Computed values

| compound | space group | theory | remark | result |
|---|---|---|---|---|
| LaY6In intermetallic | P4/mmm | DFT (r2SCAN) | metallic, and in good metals electrons carry most of the heat | Pugh ratio (K/G) 1.59; longitudinal speed of sound 3.78 km s⁻¹; transverse sound velocity 2.21 km s⁻¹; average sound velocity 2.45 km s⁻¹; θ_Debye 230 K; glass limit of κ_lat 0.45 W/m·K |
| cubic calcium metatantalate | - | DFT (r2SCAN) | - | electron effective mass m_n* (density of states) 2.2 m0; effective density of states at the conduction band edge at 300 K 7.9e+19 cm⁻³; splitting between the lowest and second-lowest conduction bands 0.00 eV; effective mass of a hole (m*_h) 4.3 m0; m_dh* 8.0 m0; effective density of states for holes at T = 300 K 5.7e+20 cm⁻³ |